Compound; Symmetry; Case; Theory; Remark; Conduction-band effective mass [mₑ]
AlFe3O6; R3; -; revPBE; doubtful; 3.20
tetragonal SnHfO4; P-421m; +3% strain applied along the [110] axis; r²SCAN+rVV10; -; 0.40
GeSSe; -; freestanding sheet, constrained to the SnSSe lattice; LDA; doubtful: the gap is so narrow that the bands may be inverted; 0.32
trigonal ordered GaSe0.75S0.25; P3m1; +3.6% shear deformation between [11-20] and [0001]; rev-vdW-DF2; -; 0.13
Pb3Zr2TiO9; Amm2; -; PBEsol; doubtful; 0.34
orthorhombic CsCu2Cl3; Cmcm; +4.5% biaxial strain parallel to (001), zero out-of-plane strain; PBE; -; 0.43
monoclinic Si2GeN4; P21/m; -1% strain applied along the [010] axis; PBE; doubtful; 0.46
Ba2SrTi3O9; Amm2; -1.6% biaxial strain in the (001) plane; PBEsol; -; 0.60